At the optB88-vdW level, a two-dimensional structure of LiH2N [C2/c] (layer count 2) shows an electron affinity of 1.66 eV. At the r2SCAN+D3(BJ)-ATM level, a (010)-oriented surface of aluminum(III) oxide [C2/c] (thickness t = 8.6 Å) shows an electron affinity of 3.12 eV. Measurements on Al2O3 (phase not stated) find an electron affinity of 1.92 eV. According to PBEsol, the (100) surface of RbLiCl2 [P4/nmm] (11.8 Å film) has an electron affinity of 1.48 eV. At the r2SCAN level, a (11-20)-oriented surface of WZ aluminium arsenide (thickness t = 14.0 Å) shows an electron affinity of 3.81 eV. Measurements on AlAs (zincblende, F-43m) find an electron affinity of 3.5 eV (298 K). At the HSE06 level, a (101)-oriented surface of ordered Li2S0.5Se0.5 [P4/mmm] (thickness t = 10.0 Å) shows an electron affinity of 1.05 eV. According to HSE06, a (100)-oriented surface of YWN3 [Ama2] (thickness t = 7.5 Å) has an electron affinity of 1.99 eV. At the HLE16 level, the (11-20) surface of SrZn2P2 [P-3m1] (6.1 Å film) shows an electron affinity of 3.05 eV. At the PBEsol level, a (110)-oriented surface of SrSnS2 [P2_1/m] (thickness t = 8.8 Å) shows an electron affinity of 2.90 eV. At the r2SCAN level, a (100)-oriented surface of FrNa2AsS4 [I-42m] (thickness t = 7.2 Å) shows an electron affinity of 3.11 eV. At the HSEsol level, the (110) surface of K5AuI4 [I4/mmm] (13.9 Å film) shows an electron affinity of 1.90 eV. According to PBEsol, a (110)-oriented surface of Sr2PtH6 [Cmce] (thickness t = 7.7 Å) has an electron affinity of 1.96 eV. According to LDA, the (11-20) surface of Al2B3P4As [R3m] (6.9 Å film) has an electron affinity of 4.84 eV.